{"formula": "Cu₂Se₄ZnZr", "sg": "#121", "case": "sheared by +1.5% between the [001] and [100] axes", "xc": "r2SCAN", "calculated band gap [eV]": 1.00}
{"formula": "Cs3TeO4Cl", "sg": "P-43m", "xc": "PBEsol", "Poisson's ratio (Hill average)": 0.305, "longitudinal speed of sound in a polycrystal [km/s]": 2.723, "transverse speed of sound in a polycrystal [km/s]": 1.443, "elastic Debye temperature [K]": 155.5}
{"formula": "Ga₂SSe₂", "sg": "#8", "xc": "mTASK", "calculated smallest direct gap [eV]": 2.145}
{"formula": "CdHfO3", "sg": "R-3", "xc": "PBEsol", "lowest optical phonon at the zone centre (negative if imaginary) [cm⁻¹]": 102.4}
{"formula": "Sb4Se3", "sg": "Pnma", "xc": "HSE06+D3(BJ)", "bulk modulus [GPa]": 18}
{"formula": "CdCl₃FK₂", "sg": "#71", "xc": "r²SCAN+D3(BJ)", "hole mass (harmonic mean over directions) [m_e]": 0.939, "highest zone-centre vibration of the computed cell [cm⁻¹]": 438.0}
{"formula": "ordered Sn₀.₂₅Si₀.₂₅Ge₀.₅", "sg": "#160", "case": "(0001) plane strained biaxially by +3%", "xc": "SevenNet-l3i5 (machine-learned potential)", "volume [Å³/atom]": 26.1}
{"formula": "MgNbNiRu", "sg": "#216", "xc": "LDA", "formation energy [eV/atom]": -0.15}
{"formula": "ordered Mg₀.₅Zn₀.₅CuGa", "sg": "#164", "case": "same cell size and shape as MgIr₂ZnGa₂", "xc": "HSE06", "density of states within about 0.2 eV of the Fermi level [states/eV per atom]": 0.242}
{"formula": "Be₂P₂Sr", "sg": "#139", "xc": "r2SCAN", "lowest optical phonon at the zone centre (negative if imaginary) [cm⁻¹]": 110.3, "mean lattice thermal conductivity at 300 K [W/(m K)]": 7.877, "lattice thermal conductivity across the c axis at 300 K [W/(m K)]": 9.021, "lattice thermal conductivity along the c axis at 300 K [W/(m K)]": 5.590, "mean lattice thermal conductivity at 300 K with a single isotope of each element [W/(m K)]": 7.895}
{"formula": "Li₃S₄Sb", "sg": "#215", "case": "(001) plane strained biaxially by +1%", "xc": "r2SCAN", "volume [Å³/atom]": 21.8}
{"formula": "As₂Cr₃O₂Sr₂", "sg": "#119", "case": "pressure: 4 GPa", "xc": "MACE-MPA-0 (machine-learned potential)", "lowest optical phonon at the zone centre (negative if imaginary) [cm⁻¹]": -86.56}
{"formula": "D019 Fe₃Sn", "sg": "#194", "case": "sheared by +5.4% between the [11-20] and [0001] axes", "xc": "SevenNet-0 (machine-learned potential)", "energy relative to the unstrained cell [meV/atom]": 4.125, "shear stress [GPa]": 1.722}
{"formula": "Au2Al", "sg": "Cmc21", "xc": "r2SCAN", "electron-phonon coupling constant λ": 0.486, "electrons' mean free path at 300 K [nm]": 9.650}
{"formula": "Ca2MgS3", "sg": "P-3m1", "xc": "PBEsol", "remark": "without LO-TO splitting", "highest zone-center phonon [cm-1]": 342}
{"formula": "ordered InP₀.₅As₀.₅", "sg": "#156", "case": "(0001) plane strained biaxially by -1.2%", "xc": "OFR2", "volume [Å³/atom]": 26.2}